First-principles data

## indium zinc oxide (amorphous, 1 In per 5 Zn), Zn atom (bonded to 4 O at 1.91 to 1.98 Å) (the lower in coupling of 2 such), sample 2, generated by quenching, no defect introduced
HSE06 on r2SCAN geometries results
remark: such values missed their lab check; a learned potential made the glass
quadrupole coupling C_Q of ⁶⁷Zn: 13.1 MHz

## α-quartz O₂Si (P3₂21, No. 154), defect pair of aluminum at the silicon position and an interstitial copper atom, charge +1, spin 1/2, about C1 symmetry, nucleus: Si with 4 O at 1.59 to 1.64 Å, 2.8 Å from the atom with the most spin
HSE06 results
remark: the isotropic part lacks core polarization
principal ²⁹Si hyperfine value (smallest in size): 1.81 MHz
principal ²⁹Si hyperfine value (middle in size): 2.73 MHz
principal ²⁹Si hyperfine value (largest in size): 3.90 MHz

## Ir(111), with a quarter layer of O in fcc hollows (2×2), P atom (bonded to 3 H, and to Ir of the surface) of intact adsorbed PH3, coverage 0.98 per nm²
RPBE ΔSCF on r2SCAN+rVV10 geometries results
remark: its lab check passed, but had no case like this; at best metastable, as a reacted form is lower
core-level P 2p3/2 binding energy (from the Fermi level, calibrated to one measured line): 130.70 eV

## missing O atom with H added, near the boundary of amorphous HfO₂ on amorphous InGa₃Zn₂O₈, 1.0 Å into the a-HfO₂ from interface 1
TASK results
remark: one site in one model; shallow levels aren't counted; the passivant doesn't stay bonded at the defect; includes a wider rearrangement of the stack
stable charge with the Fermi level at the VBM of amorphous InGa3Zn2O8: 3 e
stable charge with the Fermi level at the CBM of amorphous InGa3Zn2O8: 1 e

## amorphous InGaZnO_x (In/Ga/Zn molar ratio 2/1/1), In atom (bonded to 6 O; 2.99 Å from the defect) at interstitial H (charge -1; as a hydroxyl; nearest metals In at 2.5 Å, In at 2.7 Å, Zn at 2.7 Å, In at 2.8 Å and Ga at 3.0 Å)
r2SCAN results
remark: such values missed their lab check, which had only other elements; a learned potential made the glass; metals trap two of the electrons, and in HSE06 such forms are almost never as stable as charge +1; includes a lasting rearrangement of the glass
quadrupole coupling C_Q of ¹¹⁵In: 95 MHz
field-gradient asymmetry η: 0.52

## the gas-phase ion-pair formation e⁻ + ZnMeF → ZnMe⁺ + F⁻ + e⁻
B2GP-PLYP-D3(BJ)//ωB97X-D3(BJ) results
remark: not checked against measurements
thermochemical threshold energy at 0 K: 9.38 eV

## bixbyite In₂O₃ (Ia3̄, No. 206), nickel at the indium position, In site with 6 O ligands, mean bond length 2.18 Å, net spin moment 1 μB when the charge is 0 and 2 μB when it is -1
HSE06 + one-dimensional multiphonon theory results
remark: the host also self-traps holes; from an extrapolated curve; near or past the s-wave limit, so it only shows fast capture; such values missed their lab check badly, and real capture can be far faster
direct multiphonon capture cross-section at 300 K (hole capture at charge -1): 2e-14 cm²
direct multiphonon capture cross-section at 150 K (hole capture at charge -1): 2.4e-14 cm²
direct multiphonon capture cross-section at 450 K (hole capture at charge -1): 2.1e-14 cm²
direct multiphonon capture coefficient at 300 K (hole capture at charge -1): 1.1e-07 cm³/s
activation energy of the capture cross-section near 300 K (hole capture at charge -1): 0.00 eV

## transfer of one hydrogen atom from adsorbed CH₂CCH to the Mo/N-terminated β-Mo₂N(001) surface to leave adsorbed CH₂CC
r2SCAN+rVV10//rev-vdW-DF2 results
remark: not checked against measurements; the program warned about an electronic state
reaction energy (each species adsorbed separately): -0.17 eV